First-principles data

ωB97M-V//ωB97X-D3(BJ) gives the ionizing collision of an electron with a free CaF2 molecule producing CaF + F⁺ + 2e (remark: not checked against measurements) an Eth (thermochemical, 0 K) of 23.47 eV.
HSE06 on r²SCAN geometries predicts that an O atom (neighbours Ga at 1.84 Å (which has 4 O), Ga at 1.88 Å (4 O), Zn at 1.96 Å (5 O); H at 2.25 Å; 2.25 Å from the defect) at interstitial H (charge 0; as H on metal; nearest metals Zn at 1.6 Å, In at 2.2 Å, Ga at 2.5 Å, Ga at 3.1 Å and Ga at 3.2 Å) in amorphous multicomponent oxide with In, Ga and Zn cations in a mole ratio of 1:3:2 (remark: a learned potential made the glass; the structure isn't a minimum in HSE06; this form is never the stable one in HSE06) has a s-orbital spin population in the atom's PAW sphere of 0.002 electrons and a p spin population ρp inside the atom's PAW sphere of 0.169 electrons.
harmonic transition-state theory on rev-vdW-DF2 gives Al(N(CH3)2)* decomposition to Al* and N(CH3)2* on aluminum-terminated RuAl(100) (remark: this method missed its lab check on barriers) a log10 of the forward rate constant in s⁻¹ at 200 °C of 4.3, a log10 of the forward rate constant in s⁻¹ at 300 °C of 5.9, a log10 of the forward rate constant in s⁻¹ at 400 °C of 7.0 and a log10 kb (s⁻¹ per site, unit coverages) at 300 °C of 9.6.
DD-r²SCAN gives a Cu-for-Hf substitution (CuHf) in ZrHfO4 in Pc, No. 7 (spin magnetic moments of 3 and 2 μB in charge states 0 and -1, respectively) (remark: the same atoms are lower as another defect; the spin is unsure) an acceptor ionization energy (0/1-) of 1.49 eV and a charge-state transition level (0/1-) under the CBM of 4.84 eV.
r²SCAN+rVV10 gives ZrCl4 adsorbed on Si(110), with one H on each top Si atom (coverage 0.80 per nm², intact) an adsorbate charge state from Bader charge analysis (net charge, electron gain negative) of -0.02 e and a vacuum-level change caused by the adsorbate of 0.12 eV.
RPBE on rescaled r²SCAN geometries gives a freestanding 1.23 nm thick membrane with (111) surface orientation, made of CoSi2 in Fm-3m, No. 225 (12-atomic-layer slab, Si-terminated on both sides, unrelaxed spacing of 0.77 Å to the subsurface Co layer, ordered Cl adlayer of 8.2 atoms/nm² on the top surface) a DOS(EF) normalised by the number of atoms in the conductor of 0.428 states/(eV atom).
LAK on r²SCAN geometries predicts that an O atom (bonded to 1 In and 3 Zn; 3.97 Å from the defect) at an O vacancy holding one H (charge +1; as H on metal; the missing O was bonded to 2 In and 2 Zn; nearest metals In at 1.9 Å, Zn at 1.9 Å, In at 2.4 Å, Zn at 2.4 Å and Zn at 3.7 Å) in amorphous multicomponent oxide with In, Ga and Zn cations in a mole ratio of 2:1:3 (remark: such values missed their lab check; a learned potential made the glass) has a C_Q(¹⁷O) of -1.77 MHz.
r2SCAN predicts that Zn at the coincidence interface of Ru(0001) with Ti-terminated TiN(111) (substituting for Ru 1.2 Å from the interface plane, one solute atom per 1.01 nm², matched at 16:13 surface cells, rotated by 13.9°, TiN strained by 0.3% and 0.3%) (remark: not checked against measurements; an idealized interface, with no sites tried inside the TiN) has an E_seg relative to a substitutional site in bulk Ru (negative if bound) of -0.53 eV.
HSE06 on r²SCAN geometries gives an O atom (neighbours Ga at 1.80 Å (which has 4 O), Ga at 1.84 Å (3 O), Zn at 1.97 Å (4 O); 3.05 Å from the defect) at an O vacancy (charge +1; the missing O was bonded to 1 In, 1 Ga and 1 Zn; nearest metals Ga at 1.9 Å, Zn at 2.5 Å, In at 2.6 Å, In at 3.1 Å and Ga at 3.4 Å) in amorphous multicomponent oxide with In, Ga and Zn cations in a mole ratio of 3:2:1 (remark: a learned potential made the glass; it may ionize in a larger cell; this form is never the stable one in HSE06) a s-orbital spin population in the atom's PAW sphere of 0.005 electrons and a p spin population ρp inside the atom's PAW sphere of 0.038 electrons.
harmonic transition-state theory on r²SCAN+rVV10//rev-vdW-DF2 predicts that H transfer from HCOOH* to hfac* to form Hhfac* and HCOO* on the Ir(111) surface (Hhfac: hexafluoroacetylacetone (enol), hfac: hexafluoroacetylacetonate) (remark: the same calculation in rev-vdW-DF2 missed its lab check on barriers; a lower minimum lies just before the saddle) has a log10 of the forward rate constant in s⁻¹ at 200 °C, per site at unit coverages of 13.0, a log10 of the forward rate constant in s⁻¹ at 300 °C, per site at unit coverages of 12.9 and a log10 of the forward rate constant in s⁻¹ at 400 °C, per site at unit coverages of 12.9.
RPBE predicts that interstitial boron at the (131) twin boundary in C54 TiSi2 (area per solute 0.73 nm², axis convention a < b < c) (remark: not checked against measurements) has a Rice-Wang change in work of separation per solute atom, solute left in its as-cleaved position (negative if embrittling) of 0.53 eV.
r2SCAN predicts that a Zn atom (bonded to 3 O; to 4 O without the defect; 3.26 Å from the defect) at an O vacancy holding two H (charge +2; as one H on metal and a hydroxyl; the missing O was bonded to 2 In and 1 Zn; nearest metals In at 2.0 Å, Zn at 2.5 Å, Zn at 2.8 Å, Zn at 3.7 Å and Ga at 4.0 Å) in low-density amorphous structure of InGaZnO4 at 4.75 grams per cubic centimetre (remark: not checked against measurements; a learned potential made the glass; includes a lasting rearrangement of the glass; without the cell's charged background, about 0.2 eV higher per unit of positive charge; with the core hole its sign may differ) has an initial-state Zn 1s binding energy relative to the average for zinc in the defect-free film of 0.77 eV and a ΔEB(Zn 1s, initial state) with respect to the same site in the defect-free cell of 1.05 eV.
HSE06 on r²SCAN geometries predicts that SnO2 (P42/mnm) heavily doped with Mo to 1.7×10²¹ cm⁻³ (6.25% substitution of Sn) (neutral dopants arranged periodically, fixed undoped r2SCAN cell, without spin-orbit interaction) (remark: not checked against measurements; one dopant per cell can't show mixed charge states) has a number of free charge carriers in the host bands per impurity atom of 0.00.
ωB97X-D3(BJ) predicts that gaseous CFClBr2 (name: dibromochlorofluoromethane) has a zero-point vibrational energy (ZPVE) of 0.284 eV, a min. harmonic vib. freq. of 165 cm-1 and a maximum harmonic wavenumber ν̃_max of 1113 cm-1.
r2SCAN gives interstitial Ti in wurtzite InN in P63mc a QTAIM charge of the Ti atom with the defect in the +4 charge state of 1.96 e.
PBE0-D3(BJ)/SMD//B3LYP-D4 predicts that ethylenediamine-mediated hydrolysis of the Si–O linkage in the SiO2 model compound Si(OSiH3)(OH)2-OSiH3 under aqueous conditions (1 M etchant, 3 more waters treated explicitly, associative channel) (remark: this method missed its lab check) has a free energy of activation ΔG_act (25 °C, max. rise from reactants or any prior minimum) of 61.4 kJ mol⁻¹ and a log10 of the per-bond transition state theory rate in s⁻¹ at 25 °C in 1 M etchant of 2.0.
r²SCAN+rVV10 gives the reaction Me* → CH2* + H* (ligand's decomposition on a metal; following CH4 → Me* + H) on bare Ru(0001) (1.01 nm² cell) an energy barrier of 0.43 eV and a reverse barrier of 0.63 eV.
PBEsol on r²SCAN+rVV10 geometries gives an unsupported 8-cation-layer HfO2 (001) slab cleaved from the monoclinic P21/c phase (with 2 adsorbed H2O per face in a 26 Å² surface unit cell) (remark: not checked against measurements; sensitive to the arrangement of H) a magnitude of the vacuum potential step across the slab of 0.00 eV.
transition-state theory on r²SCAN+rVV10 gives the reaction HfCp2Cl2 → C10H9Cl2Hf* + H* (by C-H scission; HfCp2Cl2 = dichlorobis(cyclopentadienyl)hafnium) at a full inhibitor layer of (dimethylamino)trimethylsilane (bound by SiMe3(NMe2) → SiC5H14N* + ½ H2; 2.0 per nm²) on pristine W(110) (in-plane cell area 1.48 nm², pressure of the gas 10 Pa) (remark: not checked against measurements; from a constrained structure, not a true saddle; the inhibitors move aside, over an unknown barrier; the top may be a constrained point on the way into the layer; with estimated vibrations) a kB T² d ln k/dT for the reaction from the adsorbed state at 250 °C of 0.60 eV, a log10(A / s⁻¹) for the reaction from the adsorbed state at 250 °C of 12.1, a log10 of the forward rate constant from the adsorbed state (s⁻¹) at 250 °C of 6.2, a log10 of the backward rate constant (s⁻¹) at 250 °C of -2.7 and a base-10 logarithm of the reactive sticking coefficient, 250 °C of -7.1.
r2SCAN predicts that As on O's site in beta-Ga2O3 in C2/m (on the O site with 3 Ga neighbours at a mean 1.91 Å, net spin 1 μB at charge 0 and 0 μB at charge -1) (remark: one charge is never the lowest (negative U); such barriers missed their lab check, and real ones can be far lower) has a classical barrier to electron trapping by the defect in charge state 0, from configuration-coordinate curves of 0.00 eV and a Marcus barrier for conduction-band electron capture by the 0 charge state of 0.00 eV.
r2SCAN gives an O atom (bonded to 1 In and 3 Zn; 3.43 Å from the defect) at interstitial H (charge -1; as a hydroxyl; nearest metals Zn at 2.5 Å, Zn at 2.6 Å, Zn at 2.7 Å, In at 2.8 Å and Zn at 3.0 Å) in amorphous oxide of In and Zn in the atomic ratio 1:1 (remark: such values missed their lab check; a learned potential made the glass; it may ionize in a larger cell; metals trap two of the electrons, and in HSE06 such forms are almost never as stable as charge +1; includes a lasting rearrangement of the glass) a C_Q(¹⁷O) of -1.04 MHz and an asymmetry parameter η of the electric field gradient tensor of 0.73.
DD-PBE0 gives interstitial fluorine in amorphous indium zinc oxide (In:Zn = 5:1) (fluoride site in the -1 state, F–cation distances 2.01 Å (Zn) and 2.14 Å (In), EF at the CB edge, ref. ½F2) (remark: a learned potential made the glass; not checked against measurements; one site in one model) a formation energy of the defect in the -1 charge state of -2.74 eV.
PBEsol ΔSCF on r²SCAN+rVV10 geometries gives a Mo atom (bonded to 6 F) of intact adsorbed MoF6 on bare Co(0001) (coverage 1.19 per nm²) (remark: its lab check passed, but had no case like this; its calibration, in a metal, may not carry over; at best metastable, as a reacted form is lower; about the mean of a spin-split line; less sure for a transition metal in a compound) a Mo 3d5/2 core-level binding energy relative to EF (calibrated against one experimental peak) of 230.08 eV.
ωB97M-V//ωB97X-D3(BJ) gives the gas-phase dissociation RhCp(CO)(CNMe) → RhCp(CO) + CNMe (CNMe: methyl isocyanide) (remark: not checked against measurements; a ground state's spin is unsure) an energy required to break the bond at T = 0 K of 2.20 eV.